First-principles data

| Formula | System | Method | Remark | ΔG of the product complex vs. separated reactants (25 °C) [kJ mol⁻¹] |
|---|---|---|---|---|
| H3PO4-promoted Si–N hydrolysis of the silicon nitride model cluster SiF3-NHSi(OH)3 in water | associative pathway, 3 additional explicit waters, etchant concentration 1 mol/L | ωB97M-V/C-PCM//B3LYP-D4 | this method missed its lab check | -35.4 |
| wet-etch step in which HF in water breaks the In-N bond of the InN cluster model InCl2(H2O)-NH2 | 1 M etchant, 3 more waters treated explicitly, bond from the metal to the incoming group forms first | r2SCAN-D4/SMD//B3LYP-D4 | this method missed its lab check; includes the metal's uptake of water; the metal may hold too few waters | -24.8 |